compound & space group & system & theory & remark & result \\
\hline
LiInP$_{2}$O$_{7}$ & P2$_{1}$ & - & B1WC & - & computed largest energy gap near the Fermi level 5.944 eV; computed highest occupied to lowest unoccupied eigenvalue gap 5.944 eV \\
Ag$_{3}$SbS$_{2}$Se$_{2}$ & C2 & P$_{\mathrm{S}}$ center, 1 in 8 & hybrid DFT (HSE06) & - & computed largest energy gap near the Fermi level 0.322 eV; computed highest occupied to lowest unoccupied eigenvalue gap 0.000 eV \\
K3OBr & P4/mbm & neutral Br vacancy, 30-atom cell & evGW@r2SCAN & doubtful & computed largest energy gap near the Fermi level 1.827 eV \\
Li$_{2}$SrAsH & Cmcm & neutral Va$_{\mathrm{Sr}}$ center, 40-atom cell & hybrid DFT (HSE06) & - & computed largest energy gap near the Fermi level 1.849 eV; computed highest occupied to lowest unoccupied eigenvalue gap 0.000 eV; maximum spin magnetic moment on a single atom 0.000 μ_B \\